Calculations on MnFeF<sub>6</sub> (space group C2/c) (transition: Néel) with r²SCAN+U fit to orders yield a mean-field Néel temperature T_N from energy mapping of 314 K and a Weiss constant from a fit to ordered spin states of -222 K.
With r²SCAN fit to orders, we obtain for CsFeO<sub>2</sub> (space group P2<sub>1</sub>2<sub>1</sub>2<sub>1</sub>) (transition: Néel) a mean-field Néel temperature T_N from energy mapping of 1966 K, a Weiss constant from a fit to ordered spin states of -2203 K, a width of the magnon spectrum from mapping the energies of magnetic orders onto a spin model of 199 meV and a spin-wave speed c from a spin model fitted to the energies of magnetic orderings of 64.8 km/s.
Calculations on TiTcO<sub>4</sub> (space group I4<sub>1</sub>md) (transition: Néel) with r²SCAN fit to orders yield a mean-field Néel temperature T_N from energy mapping of 304 K, a Weiss constant from a fit to ordered spin states of -606 K, a width of the magnon spectrum from mapping the energies of magnetic orders onto a spin model of 58 meV and a spin-wave speed c from a spin model fitted to the energies of magnetic orderings of 9.3 km/s.